First-principles data

[r²SCAN+rVV10] orthorhombic BiSb3Te6 [Pmc21]: magnetic moment = 0.0 μ_B/atom
[r²SCAN+rVV10] Sr2ZnGe2O7 melilite: magnetic moment = 0.0 μ_B/atom
[r2SCAN meta-GGA] orthorhombic Ti3Se [Cmcm], Al interstitial defect (Al_{i}) (remark: with one Se atom pushed out of its site, with the framework broken): binding energy (BE) of one additional Al atom = -1.78 eV
[r2SCAN meta-GGA] monoclinic USbSe4 [C2/m]: enthalpy of formation = -0.9 eV per atom
[HSE06 hybrid DFT] monoclinic ordered Sr0.2Ca0.8O [C2/m]: computed VBM–CBM gap = 5.2 eV
[r2SCAN meta-GGA] orthorhombic Mn3Al2Ge [Cmmm]: maximum local magnetic moment = 3.25 μB, saturation magnetic polarisation Js = 0.00 T, abs(P(EF)) = 0.00 %, FM stabilisation energy against the most favourable competing order = -74 meV per magnetic atom
[DFT (PBEsol)] BaScO3 [Pm-3m]: maximum local magnetic moment = 0.32 μB, saturation magnetic polarisation Js = 0.16 T, abs(P(EF)) = 98 %, FM stabilisation energy against the most favourable competing order = 13 meV per magnetic atom
[r2SCAN meta-GGA] tetragonal NpFe4Al8(110) [I4/mmm] (remark: on (110), nearest to Al): energy barrier for H2O dissociation from the molecularly adsorbed state (r²SCAN) = 0.59 eV, dissociative adsorption barrier of gas-phase H2O (r2SCAN) = 0.13 eV, adsorption energy ΔE_ads of H2O dissociated into neighboring fragments, calculated with r2SCAN = -1.32 eV, r2SCAN transition-state energy for H2O dissociation = 0.135 eV
[r²SCAN+rVV10] tetragonal DyCr4Al8 [I4/mmm]: shear modulus = 88 GPa, Young modulus = 205 GPa
[r²SCAN+rVV10] Hg7Cd8MoSe8S8 [P1]: magnetic moment = 0.0 μ_B/atom
[HSE06 hybrid DFT] Li2HgSiSe4 [I-42m]: computed direct gap Eg^dir = 2.33 eV, computed Eg (with SOC) = 2.20 eV
[a fit to the RPA's screening (on r²SCAN's bands)] triclinic KSb2Se4 [P-1]: screening parameter = 1.16 Å⁻¹
[r2SCAN meta-GGA] Gd2TiO5 [Pnma], (010) surface: surface energy per unit area = 1.1 J/m2
[r2SCAN meta-GGA] tetragonal Th4Si3S [I4/mmm]: cell volume per atom = 27 Å3/atom
[r²SCAN+rVV10] rhombohedral TlDyS2 [R-3m]: mass per unit volume = 6.98 g/cm3, ΔE vs. competing phases = -33 meV/atom
[r2SCAN meta-GGA] trigonal MoAlGe(2-1-11) [P3212]: work function Φ = 4.5 eV
[HSE06 hybrid DFT] monoclinic Pb2CdO2Br2 [C2/m]: computed VBM–CBM gap = 3.1 eV
[r²SCANh] monoclinic MgCd16Be7O24 [Pm]: magnetic moment = 0.0 μ_B/atom
[r2SCAN meta-GGA] HfZr4TiSi4 [P4/m]: cell volume per atom = 18 Å3/atom
[r2SCAN meta-GGA] cubic AgAl5S8 [F-43m]: mass per unit volume = 3.20 g/cm3, ΔE vs. competing phases = 27 meV/atom, cohesive energy (E_coh) = 4.30 eV per atom [expt.: Ag0.5Al2.5S4 (alloy, spinel, Fd-3m): density = 3.26 g/cm³ (X-ray density)]
[r2SCAN meta-GGA] orthorhombic Mg32Pt16GaSn15 [Fmm2]: mass per unit volume = 7.70 g/cm3, ΔE vs. competing phases = 16 meV/atom, cohesive energy (E_coh) = 3.69 eV per atom, Fermi-level density of states = 0.17 per eV per atom
[RPBE] orthorhombic Zr3Fe4Ge4(121) [Immm]: O adsorption energy (RPBE) = -1.649 eV
[r2SCAN meta-GGA] Ni13Pt2 [P-1], interstitial Ne (remark: with the framework broken): binding energy (BE) of one additional Ne atom = -2.75 eV
[r²SCAN+rVV10] hexagonal CdSe(11-20) [P63mc], atoms: as cut: E_vac − E_VBM (semilocal DFT) = 5.33 eV, electron affinity (semilocal DFT) = 4.29 eV [expt.: CdSe (wurtzite, P63mc): ionisation energy = 6.5 eV, electron affinity = 4.95 eV (300 K)]